Co<sub>6</sub>GeSi (P4/mmm, no. 123); r2SCAN meta-GGA; interband contribution to ε<sub>2</sub> at 0.5 eV 20; interband contribution to ε<sub>2</sub> at 0.75 eV 11; interband contribution to ε<sub>2</sub> at 1 eV 9.1; interband contribution to ε<sub>2</sub> at 1.25 eV 10; interband contribution to ε<sub>2</sub> at 1.5 eV 16; interband contribution to ε<sub>2</sub> at 2 eV 28
molybdenum phosphide Mo<sub>2</sub>P<sub>3</sub> (P-6m2, no. 187); r2SCAN meta-GGA; interband contribution to ε<sub>2</sub> at 0.5 eV 4.1; interband contribution to ε<sub>2</sub> at 0.75 eV 7.8; interband contribution to ε<sub>2</sub> at 1 eV 10; interband contribution to ε<sub>2</sub> at 1.25 eV 11; interband contribution to ε<sub>2</sub> at 1.5 eV 11; interband contribution to ε<sub>2</sub> at 2 eV 14
ScRu2IrC (P4/mmm); r2SCAN meta-GGA; interband contribution to ε<sub>2</sub> at 3 eV 27; interband contribution to ε<sub>2</sub> at 5 eV 11
cerium iron hydride CeFeH<sub>5</sub> (Immm, no. 71); r2SCAN meta-GGA; interband contribution to ε<sub>2</sub> at 3 eV 5.2; interband contribution to ε<sub>2</sub> at 5 eV 6.4
RhPd5In2 (Pbam); r2SCAN meta-GGA; interband contribution to ε<sub>2</sub> at 3 eV 11; interband contribution to ε<sub>2</sub> at 5 eV 5.6
yttrium magnesium hafnium nitride Y<sub>2</sub>MgHfN (P4/mmm, no. 123); r2SCAN meta-GGA; interband contribution to ε<sub>2</sub> at 0.5 eV 16; interband contribution to ε<sub>2</sub> at 0.75 eV 10; interband contribution to ε<sub>2</sub> at 1 eV 16; interband contribution to ε<sub>2</sub> at 1.25 eV 14; interband contribution to ε<sub>2</sub> at 1.5 eV 15; interband contribution to ε<sub>2</sub> at 2 eV 14
strontium iridium boride Sr<sub>2</sub>Ir<sub>5</sub>B<sub>4</sub> (Fmmm, no. 69); r2SCAN meta-GGA; interband contribution to ε<sub>2</sub> at 0.5 eV 21; interband contribution to ε<sub>2</sub> at 0.75 eV 11; interband contribution to ε<sub>2</sub> at 1 eV 15; interband contribution to ε<sub>2</sub> at 1.25 eV 17; interband contribution to ε<sub>2</sub> at 1.5 eV 18; interband contribution to ε<sub>2</sub> at 2 eV 19
intermetallic RuRh<sub>3</sub>Pt<sub>4</sub> (C2/m, no. 12); r2SCAN meta-GGA; interband contribution to ε<sub>2</sub> at 3 eV 12; interband contribution to ε<sub>2</sub> at 5 eV 4.3
CuSe2 (Pnnm); r2SCAN meta-GGA; interband contribution to ε<sub>2</sub> at 0.5 eV 14; interband contribution to ε<sub>2</sub> at 0.75 eV 18; interband contribution to ε<sub>2</sub> at 1 eV 11; interband contribution to ε<sub>2</sub> at 1.25 eV 6.5; interband contribution to ε<sub>2</sub> at 1.5 eV 4.7; interband contribution to ε<sub>2</sub> at 2 eV 6.0
SnLa<sub>4</sub>AsSe<sub>2</sub> (P2/m, no. 10); r²SCAN+rVV10; interband contribution to ε<sub>2</sub> at 3 eV 7.8; interband contribution to ε<sub>2</sub> at 5 eV 7.7
yttrium rhodium zinc germanide Y<sub>2</sub>Rh<sub>5</sub>ZnGe<sub>2</sub> (P4/mbm, no. 127); r2SCAN meta-GGA; interband contribution to ε<sub>2</sub> at 0.5 eV 69; interband contribution to ε<sub>2</sub> at 0.75 eV 50; interband contribution to ε<sub>2</sub> at 1 eV 41; interband contribution to ε<sub>2</sub> at 1.25 eV 34; interband contribution to ε<sub>2</sub> at 1.5 eV 26; interband contribution to ε<sub>2</sub> at 2 eV 21
yttrium titanium germanide YTi<sub>2</sub>Ge<sub>2</sub> (I4/mmm, no. 139); r2SCAN meta-GGA; interband contribution to ε<sub>2</sub> at 3 eV 12; interband contribution to ε<sub>2</sub> at 5 eV 12
copper gallium titanium selenide CuGaTiSe<sub>3</sub> (Cmcm, no. 63); r2SCAN meta-GGA; interband contribution to ε<sub>2</sub> at 0.5 eV 14; interband contribution to ε<sub>2</sub> at 0.75 eV 13; interband contribution to ε<sub>2</sub> at 1 eV 12; interband contribution to ε<sub>2</sub> at 1.25 eV 19; interband contribution to ε<sub>2</sub> at 1.5 eV 18; interband contribution to ε<sub>2</sub> at 2 eV 14
intermetallic TiTa<sub>3</sub>Ir<sub>4</sub> (P4/mmm, no. 123); r2SCAN meta-GGA; interband contribution to ε<sub>2</sub> at 3 eV 27; interband contribution to ε<sub>2</sub> at 5 eV 15
intermetallic Ba<sub>3</sub>AgZn<sub>2</sub> (P4/mmm, no. 123); r2SCAN meta-GGA; interband contribution to ε<sub>2</sub> at 3 eV 4.7; interband contribution to ε<sub>2</sub> at 5 eV 3.7
intermetallic In<sub>2</sub>Ga<sub>8</sub>Al (P4/mmm, no. 123); r2SCAN meta-GGA; interband contribution to ε<sub>2</sub> at 0.5 eV 189; interband contribution to ε<sub>2</sub> at 0.75 eV 136; interband contribution to ε<sub>2</sub> at 1 eV 71; interband contribution to ε<sub>2</sub> at 1.25 eV 49; interband contribution to ε<sub>2</sub> at 1.5 eV 41; interband contribution to ε<sub>2</sub> at 2 eV 27
intermetallic Ca<sub>2</sub>Au<sub>6</sub>Ga (P-3m1, no. 164); r2SCAN meta-GGA; interband contribution to ε<sub>2</sub> at 0.5 eV 67; interband contribution to ε<sub>2</sub> at 0.75 eV 54; interband contribution to ε<sub>2</sub> at 1 eV 45; interband contribution to ε<sub>2</sub> at 1.25 eV 32; interband contribution to ε<sub>2</sub> at 1.5 eV 29; interband contribution to ε<sub>2</sub> at 2 eV 13
Ti<sub>3</sub>GeO (Cmcm, no. 63); r2SCAN meta-GGA; interband contribution to ε<sub>2</sub> at 3 eV 13; interband contribution to ε<sub>2</sub> at 5 eV 10
intermetallic SrGa<sub>2</sub>Al<sub>6</sub> (P4/mmm, no. 123); r2SCAN meta-GGA; interband contribution to ε<sub>2</sub> at 3 eV 17; interband contribution to ε<sub>2</sub> at 5 eV 2.4
intermetallic Y<sub>2</sub>Ni<sub>4</sub>PdGa<sub>3</sub> (P-4m2, no. 115); r2SCAN meta-GGA; interband contribution to ε<sub>2</sub> at 3 eV 11; interband contribution to ε<sub>2</sub> at 5 eV 6.0
SmCo9Si4 (I4/mcm); r2SCAN meta-GGA; interband contribution to ε<sub>2</sub> at 3 eV 11; interband contribution to ε<sub>2</sub> at 5 eV 9.3
cerium plutonium arsenide CePuAs<sub>2</sub> (P4/mmm, no. 123); r²SCAN+rVV10; interband contribution to ε<sub>2</sub> at 0.5 eV 11; interband contribution to ε<sub>2</sub> at 0.75 eV 11; interband contribution to ε<sub>2</sub> at 1 eV 11; interband contribution to ε<sub>2</sub> at 1.25 eV 9.3; interband contribution to ε<sub>2</sub> at 1.5 eV 10; interband contribution to ε<sub>2</sub> at 2 eV 10
intermetallic YTi<sub>2</sub>Pt<sub>9</sub> (P4/mmm, no. 123); r2SCAN meta-GGA; interband contribution to ε<sub>2</sub> at 0.5 eV 21; interband contribution to ε<sub>2</sub> at 0.75 eV 25; interband contribution to ε<sub>2</sub> at 1 eV 36; interband contribution to ε<sub>2</sub> at 1.25 eV 35; interband contribution to ε<sub>2</sub> at 1.5 eV 32; interband contribution to ε<sub>2</sub> at 2 eV 38
yttrium platinum silicide YPt<sub>7</sub>Si<sub>2</sub> (I4/mmm, no. 139); r2SCAN meta-GGA; interband contribution to ε<sub>2</sub> at 0.5 eV 58; interband contribution to ε<sub>2</sub> at 0.75 eV 43; interband contribution to ε<sub>2</sub> at 1 eV 28; interband contribution to ε<sub>2</sub> at 1.25 eV 20; interband contribution to ε<sub>2</sub> at 1.5 eV 21; interband contribution to ε<sub>2</sub> at 2 eV 24
intermetallic Ca<sub>2</sub>In<sub>3</sub>Ga<sub>2</sub> (C2/m, no. 12); r2SCAN meta-GGA; interband contribution to ε<sub>2</sub> at 3 eV 11; interband contribution to ε<sub>2</sub> at 5 eV 4.6
hafnium zirconium nitride Hf<sub>4</sub>ZrN<sub>6</sub> (Cmcm, no. 63); r2SCAN meta-GGA; interband contribution to ε<sub>2</sub> at 0.5 eV 31; interband contribution to ε<sub>2</sub> at 0.75 eV 24; interband contribution to ε<sub>2</sub> at 1 eV 16; interband contribution to ε<sub>2</sub> at 1.25 eV 11; interband contribution to ε<sub>2</sub> at 1.5 eV 4.8; interband contribution to ε<sub>2</sub> at 2 eV 2.2
intermetallic Mg<sub>5</sub>CuAu<sub>4</sub> (P4/mmm, no. 123); r2SCAN meta-GGA; interband contribution to ε<sub>2</sub> at 3 eV 3.0; interband contribution to ε<sub>2</sub> at 5 eV 2.7
rhodium selenide Rh<sub>2</sub>Se<sub>3</sub> (P-31c, no. 163); r2SCAN meta-GGA; interband contribution to ε<sub>2</sub> at 0.5 eV 35; interband contribution to ε<sub>2</sub> at 0.75 eV 33; interband contribution to ε<sub>2</sub> at 1 eV 29; interband contribution to ε<sub>2</sub> at 1.25 eV 23; interband contribution to ε<sub>2</sub> at 1.5 eV 22; interband contribution to ε<sub>2</sub> at 2 eV 17
TlNiO3 (Pnma); r²SCAN+U; interband contribution to ε<sub>2</sub> at 0.5 eV 8.9; interband contribution to ε<sub>2</sub> at 0.75 eV 8.2; interband contribution to ε<sub>2</sub> at 1 eV 10; interband contribution to ε<sub>2</sub> at 1.25 eV 9.7; interband contribution to ε<sub>2</sub> at 1.5 eV 6.9; interband contribution to ε<sub>2</sub> at 2 eV 4.9
CeSb (Fm-3m); r²SCAN+rVV10; interband contribution to ε<sub>2</sub> at 3 eV 11; interband contribution to ε<sub>2</sub> at 5 eV 9.4
intermetallic BaYTl<sub>2</sub> (P4/mmm, no. 123); r2SCAN meta-GGA; interband contribution to ε<sub>2</sub> at 3 eV 9.4; interband contribution to ε<sub>2</sub> at 5 eV 6.5
Ca3Ta3NbN8 (R-3m); r2SCAN meta-GGA; interband contribution to ε<sub>2</sub> at 0.5 eV 19; interband contribution to ε<sub>2</sub> at 0.75 eV 7.1; interband contribution to ε<sub>2</sub> at 1 eV 1.3; interband contribution to ε<sub>2</sub> at 1.25 eV 0.46; interband contribution to ε<sub>2</sub> at 1.5 eV 0.31; interband contribution to ε<sub>2</sub> at 2 eV 0.73